1. RuK2ClBr5 in I4mm, #107: r2SCAN (remark: doubtful: it relaxed to a cell whose proportions differ from the given one's by over 8%) V/N 30 Å^3/atom
2. CuAg2SiSSe3 in Cm, #8: PBEsol V/N 22 Å^3/atom
3. CaCuAl6 in P4/mmm: LAK V/N 19 Å^3/atom
4. AlMoNb2C2 in P6_3mc, #186: rev-vdW-DF2 V/N 13 Å^3/atom